the reaction SiHN(CH3)2* → N(CH3)2* + SiH* on Si/Ti-terminated C54-TiSi2(131) (axes a < b < c) was studied in optB88-vdW//rev-vdW-DF2 (remark: the same calculation in rev-vdW-DF2 missed its lab check), where its activation barrier relative to the adsorbed reactant equals 0.24 eV.
Within r2SCAN+rVV10, an isolated molybdenum adatom on the (110) surface of tungsten subjected to 3% tensile biaxial strain is found to have a shortest distance to an W atom at the most stable adsorption site of 2.44 angstrom, an adsorption height at the most stable site, measured from the clean surface's topmost atom of 1.79 angstrom, a Bader charge in the most favourable adsorption site of -0.13 e and an adatom spin moment magnitude (Hirshfeld) at the preferred adsorption site of 0.00 Bohr magnetons.